First-principles data

| crystal | space group | method | remark | result |
|---|---|---|---|---|
| CaRuO4 | P-1 | DFT-r2SCAN | - | max. atomic moment 0.80 Bohr magnetons; μ_0M_s 0.00 T; energy advantage of parallel spin alignment over the best alternative arrangement -17 meV per magnetic atom |
| Ce3CuSi2 | Pnma | DFT-r2SCAN | the magnetic order is undecided | max. atomic moment 0.91 Bohr magnetons; μ_0M_s 0.14 T; abs((N_↑ − N_↓)/(N_↑ + N_↓)) at EF 47 % |
| Ca8Mn8TiSi7O32 | Cm | DFT-HSE06 | - | max. atomic moment 4.27 Bohr magnetons; μ_0M_s 0.00 T; energy advantage of parallel spin alignment over the best alternative arrangement -8 meV per magnetic atom |
| UCoAl4 | P-62m | DFT-r2SCAN | - | max. atomic moment 2.04 Bohr magnetons; μ_0M_s 0.00 T; abs((N_↑ − N_↓)/(N_↑ + N_↓)) at EF 0.00 %; energy advantage of parallel spin alignment over the best alternative arrangement -15 meV per magnetic atom |
| ZnMnGeO4 | Pnma | r2SCAN+U | - | max. atomic moment 4.24 Bohr magnetons; μ_0M_s 0.00 T; energy advantage of parallel spin alignment over the best alternative arrangement -15 meV per magnetic atom |
| Sr5Ti5O13 | P4/m | DFT-r2SCAN | the magnetic order is undecided | max. atomic moment 0.41 Bohr magnetons; μ_0M_s 0.16 T; abs((N_↑ − N_↓)/(N_↑ + N_↓)) at EF 89 %; energy advantage of parallel spin alignment over the best alternative arrangement 2 meV per magnetic atom |
| NdMn12 | I-4m2 | DFT-r2SCAN | 4f moments left out; the magnetic order is undecided | max. atomic moment 3.82 Bohr magnetons; μ_0M_s 0.00 T; abs((N_↑ − N_↓)/(N_↑ + N_↓)) at EF 0.00 % |
| Cu6SnO8 | Fm-3m | DFT-r2SCAN | - | max. atomic moment 0.56 Bohr magnetons; μ_0M_s 0.00 T; energy advantage of parallel spin alignment over the best alternative arrangement -73 meV per magnetic atom |
| Pb3Fe2Te2O12 | Cc | r2SCAN+U | - | max. atomic moment 3.99 Bohr magnetons; μ_0M_s 0.00 T; energy advantage of parallel spin alignment over the best alternative arrangement -41 meV per magnetic atom |
| NiVTe2 | Pmna | DFT-r2SCAN | - | max. atomic moment 1.77 Bohr magnetons; μ_0M_s 0.00 T; abs((N_↑ − N_↓)/(N_↑ + N_↓)) at EF 0.00 %; energy advantage of parallel spin alignment over the best alternative arrangement -47 meV per magnetic atom |
| NiPt(CN)6 | Fm-3m | DFT-r2SCAN | - | max. atomic moment 1.69 Bohr magnetons; μ_0M_s 0.00 T; energy advantage of parallel spin alignment over the best alternative arrangement -2 meV per magnetic atom |
| NiPd2Te2 | P6_3/mmc | r2SCAN+rVV10 | the magnetic order is undecided | max. atomic moment 0.23 Bohr magnetons; μ_0M_s 0.02 T; abs((N_↑ − N_↓)/(N_↑ + N_↓)) at EF 16 %; energy advantage of parallel spin alignment over the best alternative arrangement -18 meV per magnetic atom |
| Ag8Hg3MnGe4O16 | Imm2 | HSEsol | - | max. atomic moment 4.06 Bohr magnetons; μ_0M_s 0.13 T |
| Ca8Mg8(AsO4)7(SeO4)F8 | C2 | r2SCANh | the magnetic order is undecided | max. atomic moment 0.30 Bohr magnetons; μ_0M_s 0.02 T |
| Ba11Sr4AgO16 | I4/mmm | r2SCAN0 | - | max. atomic moment 0.36 Bohr magnetons; μ_0M_s 0.00 T |
| Zn2Mn3O8 | P4_332 | r2SCAN+U | - | max. atomic moment 2.55 Bohr magnetons; μ_0M_s 0.77 T; energy advantage of parallel spin alignment over the best alternative arrangement 1.9 meV per magnetic atom |
| Ti4SiBi2 | I4/mcm | DFT-r2SCAN | the magnetic order is undecided | max. atomic moment 0.46 Bohr magnetons; μ_0M_s 0.00 T; abs((N_↑ − N_↓)/(N_↑ + N_↓)) at EF 0.00 %; energy advantage of parallel spin alignment over the best alternative arrangement -8 meV per magnetic atom |
| SrMn2(PO4)2 | P-1 | r2SCAN+U | - | max. atomic moment 4.22 Bohr magnetons; μ_0M_s 0.00 T; energy advantage of parallel spin alignment over the best alternative arrangement -10 meV per magnetic atom |
| V6O13 | C2/m | r2SCAN+U+rVV10 | the magnetic order is undecided | max. atomic moment 0.79 Bohr magnetons; μ_0M_s 0.22 T; abs((N_↑ − N_↓)/(N_↑ + N_↓)) at EF 100 %; energy advantage of parallel spin alignment over the best alternative arrangement 1 meV per magnetic atom |
| Nb7SbSi8O32 | I-42m | DFT-r2SCAN | - | max. atomic moment 0.55 Bohr magnetons; μ_0M_s 0.00 T; energy advantage of parallel spin alignment over the best alternative arrangement -9 meV per magnetic atom |
| Co4Si | P-1 | DFT-r2SCAN | - | max. atomic moment 1.76 Bohr magnetons; μ_0M_s 1.35 T; abs((N_↑ − N_↓)/(N_↑ + N_↓)) at EF 56 %; energy advantage of parallel spin alignment over the best alternative arrangement 46 meV per magnetic atom |
| V3MnIr4 | Cmmm | DFT-r2SCAN | - | max. atomic moment 3.27 Bohr magnetons; μ_0M_s 0.05 T; abs((N_↑ − N_↓)/(N_↑ + N_↓)) at EF 21 %; energy advantage of parallel spin alignment over the best alternative arrangement 21 meV per magnetic atom |
| V5Ge3 | I4/mcm | r2SCAN+rVV10 | - | max. atomic moment 0.96 Bohr magnetons; μ_0M_s 0.00 T; abs((N_↑ − N_↓)/(N_↑ + N_↓)) at EF 0.00 %; energy advantage of parallel spin alignment over the best alternative arrangement -15 meV per magnetic atom |
| Ni8InSn8O3(BO3)15 | R3 | r2SCAN+U | the magnetic order is undecided | max. atomic moment 1.74 Bohr magnetons; μ_0M_s 0.00 T; energy advantage of parallel spin alignment over the best alternative arrangement 0.0 meV per magnetic atom |